Compound; Space group; Method; Density of states N(E) averaged over approximately EF ± 0.4 eV [states/eV per atom]
Pb4Zn3SnSe4Te4; C2/m; r2SCAN meta-GGA; 0.115